{"formula": "CoPt2Ni", "sg": "Cmmm", "xc": "PET-OMat-S (machine-learned potential)", "lowest optical phonon at the zone centre (negative if imaginary) [cm⁻¹]": 42.69}
{"formula": "Sr2OS", "sg": "R-3m", "xc": "PBE0@PBE", "calculated smallest direct gap [eV]": 4.784}